Simulation summary

According to r2SCAN, TiW2C3 [R3m] has a formation energy of -0.4 eV/atom.
According to r2SCAN, CuAgSn [Pnma] has a volume of 19 Å³/atom.
At the HSE06 level, CsInO [C2/m] shows a computed least direct gap of 1.81 eV.
At the the Bethe-Salpeter equation (on r2SCAN's bands, from G0W0's gap) level, CaZr(BO$_3$)$_2$ [R$\bar{3}$c] (gap: G0W0) shows a computed photon energy of the first bright exciton (counted from G0W0's gap) of 6.19 eV.